Computed values

monoclinic hafnium(IV) oxide, complex formed by a copper interstitial defect and an aluminum substitutional on hafnium, charge +3, spin 1/2, about C1 symmetry, nucleus: O with 1 Cu at 1.80 Å, 1 Al at 2.18 Å and 2 Hf at 2.23 to 2.36 Å, 2.61 Å from the atom with the most spin | DD-PBE0 on HSE06 geometries | ¹⁷O isotropic hyperfine coupling constant -3.83 MHz | ¹⁷O anisotropic HFCC A_aniso (A∥ = A_iso + 2A_aniso) -5.08 MHz | ¹⁷O quadrupolar coupling constant C_Q -6.91 MHz | local spin population from Voronoi analysis 0.028 electrons